Simulation summary

* dangling bond on a silicon atom with two Si and one O nearest neighbors, in the vicinity of the HfO$_2$/Si(001) interface, 0.6 Å into the Si from interface 2, the lower (001) face of Si against HfO2, total charge 0, reaction: Si• + H2O → Si-OH + H: HSE06 (remark: one path at one site in one model; the released atom ends up bonded, not free; an end point may not be fully relaxed; not checked against measurements) energy of the final state relative to the neutral dangling bond alone and H2O in the gas -0.63 eV
* a Ge dangling bond (backed by two Ge and one O) near the interface of HfO2 on Ge(001), 0.4 Å into the Ge from interface 2, the lower (001) face of Ge against HfO2, total charge 0, reaction: Ge• + H2O → Ge-OH + H: LC-ωPBE (remark: one path at one site in one model; the released atom ends up bonded, not free; may include a change elsewhere in the stack; not checked against measurements) energy of the final state relative to the neutral dangling bond alone and H2O in the gas 0.41 eV
* a Ga dangling bond (backed by three N) near the interface of HfO2 on GaN(0001), 0.7 Å into the GaN from interface 1, the Ga face, (0001), of GaN against HfO2, total charge 0, reaction: Ga• + H2O → Ga-OH + H: r²SCAN (remark: one path at one site in one model; the end was held apart, and is no minimum; the released atom ends up bonded, not free; not checked against measurements) energy of the final state relative to the neutral dangling bond alone and H2O in the gas 0.21 eV
* a Ge dangling bond (backed by two Si and one Ge) near the interface of SiO2 on relaxed Si0.25Ge0.75(001), 0.9 Å into the Si0.25Ge0.75 from interface 1, total charge 0, reaction: Ge• + H2O → Ge-OH + H: r²SCAN (remark: one path at one site in one model; the released atom ends up bonded, not free; the products have a lower arrangement; not checked against measurements) energy of the final state relative to the neutral dangling bond alone and H2O in the gas 0.32 eV